Simulation summary

According to PBEsol, Mg2Ga2AlVS6Se2 (space group Cm) has an E$_{onset}$ (α = 10 μm⁻¹) of 2.524 eV, a 589 nm reflectivity of 23.61 %, an optical constant n at 589 nm of 2.887, a 589 nm extinction coefficient of 0.090, an optical constant n at 193 nm of 2.119 and a 193 nm extinction coefficient of 1.832. At the r2SCAN level, As3 N1 O2 Si4 (space group P1, triclinic) shows an E$_{onset}$ (α = 10 μm⁻¹) of 2.758 eV, a 589 nm reflectivity of 26.34 %, an optical constant n at 589 nm of 3.107, a 589 nm extinction coefficient of 0.053, an optical constant n at 193 nm of 1.920 and a 193 nm extinction coefficient of 1.828. At the HSE06 level, Mg4 S2 Se1 Sn1 Te2 (space group Pm, monoclinic) shows an E$_{onset}$ (α = 10 μm⁻¹) of 2.399 eV, a 589 nm reflectivity of 30.75 %, an optical constant n at 589 nm of 3.486, a 589 nm extinction coefficient of 0.097, an optical constant n at 193 nm of 2.127 and a 193 nm extinction coefficient of 2.201. At the PBEsol level, Ba2Sn3O8 (space group C2/m) shows an E$_{onset}$ (α = 10 μm⁻¹) of 3.870 eV, a 589 nm reflectivity of 12.51 %, an optical constant n at 589 nm of 2.095, a 589 nm extinction coefficient of 0.000, an optical constant n at 193 nm of 2.343 and a 193 nm extinction coefficient of 0.776. At the r2SCAN level, Sc2SbAsO8 (space group P-1) shows an E$_{onset}$ (α = 10 μm⁻¹) of 4.307 eV, a 589 nm reflectivity of 12.87 %, an optical constant n at 589 nm of 2.119, a 589 nm extinction coefficient of 0.000, an optical constant n at 193 nm of 2.227 and a 193 nm extinction coefficient of 0.996. According to PBEsol, BaCuAgO2 (space group C2/c) has an E$_{onset}$ (α = 10 μm⁻¹) of 2.279 eV, a 589 nm reflectivity of 26.13 %, an optical constant n at 589 nm of 3.061, a 589 nm extinction coefficient of 0.288, an optical constant n at 193 nm of 1.576 and a 193 nm extinction coefficient of 1.294. At the r2SCAN level, Pb8 S4 Se3 Te1 (space group Pm, monoclinic) shows an E$_{onset}$ (α = 10 μm⁻¹) of 1.642 eV, a 589 nm reflectivity of 47.58 %, an optical constant n at 589 nm of 5.155, a 589 nm extinction coefficient of 1.204, an optical constant n at 193 nm of 0.903 and a 193 nm extinction coefficient of 1.483. At the PBEsol level, rock salt PbSe shows an E$_{onset}$ (α = 10 μm⁻¹) of 1.183 eV, a 589 nm reflectivity of 58.19 %, an optical constant n at 589 nm of 5.834, a 589 nm extinction coefficient of 3.018, an optical constant n at 193 nm of 1.072 and a 193 nm extinction coefficient of 1.338. In the lab, it shows a refractive index of 4.6 (at 3000 nm). At the HSEsol level, Ge1 Se2 Sn1 Te2 (space group P1, triclinic) shows an E$_{onset}$ (α = 10 μm⁻¹) of 1.817 eV, a 589 nm reflectivity of 41.44 %, an optical constant n at 589 nm of 4.297, a 589 nm extinction coefficient of 1.137, an optical constant n at 193 nm of 1.613 and a 193 nm extinction coefficient of 2.172. According to DD-r2SCANH, Zn3P2O8 (space group P-1) has an E$_{onset}$ (α = 10 μm⁻¹) of 9.024 eV, a 589 nm reflectivity of 5.374 %, an optical constant n at 589 nm of 1.604, a 589 nm extinction coefficient of 0.000, an optical constant n at 193 nm of 1.712 and a 193 nm extinction coefficient of 0.000. According to HSE06, ScSbO4 (space group P21/c) has an E$_{onset}$ (α = 10 μm⁻¹) of 5.484 eV, a 589 nm reflectivity of 10.54 %, an optical constant n at 589 nm of 1.961, a 589 nm extinction coefficient of 0.000, an optical constant n at 193 nm of 2.462 and a 193 nm extinction coefficient of 0.452. At the r2SCAN level, Zr3TiO8 (space group Pm) shows an E$_{onset}$ (α = 10 μm⁻¹) of 3.839 eV, a 589 nm reflectivity of 14.45 %, a 589 nm extinction coefficient of 0.000, an optical constant n at 193 nm of 2.417 and a 193 nm extinction coefficient of 1.304. According to HSE06, Ag2 Cd1 S1 Se1 Sn1 Te2 (space group P1, triclinic) has an E$_{onset}$ (α = 10 μm⁻¹) of 2.082 eV, a 589 nm reflectivity of 25.21 %, an optical constant n at 589 nm of 2.925, a 589 nm extinction coefficient of 0.488, an optical constant n at 193 nm of 2.054 and a 193 nm extinction coefficient of 1.826. According to LC-ωPBE, the yttrium scandium oxide YScO$_{4}$ (space group Cm, monoclinic) has an E$_{onset}$ (α = 10 μm⁻¹) of 11.76 eV, a 589 nm reflectivity of 6.562 %, an optical constant n at 589 nm of 1.689, a 589 nm extinction coefficient of 0.000, an optical constant n at 193 nm of 1.769 and a 193 nm extinction coefficient of 0.000. According to PBEsol, the tin zinc oxide Sn$_{2}$ZnO$_{3}$ (space group Pmn2$_{1}$, orthorhombic) has an E$_{onset}$ (α = 10 μm⁻¹) of 1.427 eV, a 589 nm reflectivity of 29.02 %, an optical constant n at 589 nm of 2.862, a 589 nm extinction coefficient of 1.102, an optical constant n at 193 nm of 1.685 and a 193 nm extinction coefficient of 1.070. According to r2SCAN, Ca2 O2 Sb2 Se3 (space group C2/m, monoclinic) has an E$_{onset}$ (α = 10 μm⁻¹) of 1.519 eV, a 589 nm reflectivity of 44.58 %, an optical constant n at 589 nm of 4.081, a 589 nm extinction coefficient of 1.907, an optical constant n at 193 nm of 1.831 and a 193 nm extinction coefficient of 1.592.